Simulation summary

compound, symmetry, case, method, "relative permittivity εr (static, AMSET input)", effective polar optical phonon energy [meV]
AgMg2GaS4, I-42m, -, phonons at Γ and the response to a field (r2SCAN+rVV10), 7.2, 46
Tl2GeS3, P-1, "temperature: 600, carriers: holes, doping: 19", phonons at Γ and the response to a field (r2SCAN+rVV10), 20.2, 17
stannite CuZn2GaSe4, I-42m, -, phonons at Γ and the response to a field (r2SCAN), 10.4, 30
IrTe6I3, R-3c, -, phonons at Γ and the response to a field (r2SCAN+rVV10), 24.5, 13
CdAlAsSe, R3m, -, phonons at Γ and the response to a field (r2SCAN+rVV10), 10.2, 30
ordered GeSe0.5S0.5, P-1, -, phonons at Γ and the response to a field (r2SCAN+rVV10), 18.6, 30
Ag2MgGeS4, P-42m, -, phonons at Γ and the response to a field (r2SCAN), 8.2, 38
chalcopyrite-type ZnGeP2, -, -, phonons at Γ and the response to a field (r2SCAN), 12.2, 45
orthorhombic CaZrO3, Pnma, -, phonons at Γ and the response to a field (r2SCAN), 37.6, 73
NbBr2Cl2, Immm, -, phonons at Γ and the response to a field (r2SCAN+rVV10), 7.6, 26
ZnIn2GeN4, Pmn21, "temperature: 900, bands: hse06, carriers: electrons, doping: 19", phonons at Γ and the response to a field (r2SCAN), 11.9, 73
BiScS3 (bismuth scandium sulfide), Pnma, "temperature: 600, bands: hse06, carriers: holes, doping: 19", phonons at Γ and the response to a field (r2SCAN+rVV10), 26.1, 30
ZnInPSe, R3m, -, phonons at Γ and the response to a field (r2SCAN), 11.3, 31
ordered Cd0.2Zn0.8Te, P3m1, -, phonons at Γ and the response to a field (r2SCAN+rVV10), 10.1, 24
NaBeAs (sodium beryllium arsenide), P6_3/mmc, -, phonons at Γ and the response to a field (r2SCAN+rVV10), 10.8, 29
NaInS2 (sodium indium sulfide), R-3m, -, phonons at Γ and the response to a field (r2SCAN+rVV10), 13.1, 38